We ran rev-vdW-DF2 on TiH(NH)F adsorbed on N/Ti-terminated TiN(100) and found that its Ti-H bond length within the adsorbate is 1.79 Å, its Ti-N bond length within the adsorbate is 1.82 Å and its N-H bond length within the adsorbate is 1.02 Å.